Calculated properties

Task: estimate the r2SCAN+rVV10 result for Rb3Na3MgS4 in P63mc.
Answer: total magnetic moment per atom 0.00 μ_B/atom

Q: What does r2SCANh give for calcite-type InBO$_{3}$?
A: The total magnetic moment per atom is 0.00 μ_B/atom.

Task: estimate the r2SCAN+rVV10 result for LaBi2 in Cmcm.
Answer: total magnetic moment per atom 0.00 μ_B/atom

Q: What does DFT-PBE give for GdAuSn in P6$_{3}$mc, hexagonal?
A: The total magnetic moment per atom is 0.00 μ_B/atom.

Task: estimate the r2SCAN+D4 result for W2TeSeS2 in Pmn2_1.
Answer: total magnetic moment per atom 0.00 μ_B/atom

Q: What does r2SCAN+rVV10 give for CsRbFe$_{2}$Te$_{4}$ in P2/c, monoclinic?
A: The total magnetic moment per atom is 0.00 μ_B/atom.

Task: estimate the r2SCANh result for KMnTe$_{2}$ in I$\bar{4}$m2, tetragonal.
Answer: total magnetic moment per atom 1.00 μ_B/atom

Q: What does DFT-HSE06 give for Li$_{2}$MgCdSb$_{2}$ in P$\bar{4}$m2, tetragonal?
A: The total magnetic moment per atom is 0.00 μ_B/atom.

Q: What does r2SCAN+rVV10 give for AgBiSn$_{2}$Se$_{4}$ in R$\bar{3}$m, rhombohedral?
A: The total magnetic moment per atom is 0.00 μ_B/atom.

Task: estimate the r2SCAN+rVV10 result for CoO(OH) in Pmn2$_{1}$, orthorhombic.
Answer: total magnetic moment per atom 0.00 μ_B/atom

Q: What does DFT (LDA) give for Mg7Zr3As4Se6 in R-3m?
A: The total magnetic moment per atom is 0.00 μ_B/atom.

Task: estimate the DFT-r2SCAN result for Sr$_{2}$Cu$_{2}$O$_{5}$ in Pmmm, orthorhombic.
Answer: total magnetic moment per atom 0.00 μ_B/atom

Task: estimate the DFT-r2SCAN result for Rb4Au5 in C2/m.
Answer: total magnetic moment per atom 0.00 μ_B/atom

Task: estimate the r2SCAN+rVV10 result for Rb$_{5}$InPb$_{8}$ in R$\bar{3}$m, rhombohedral.
Answer: total magnetic moment per atom 0.00 μ_B/atom

Q: What does DFT-PBE give for Y6NiTe2 in P-62m?
A: The total magnetic moment per atom is 0.12 μ_B/atom.

Task: estimate the DFT-PBEsol result for Zn2P2S6 in C2/m.
Answer: total magnetic moment per atom 0.00 μ_B/atom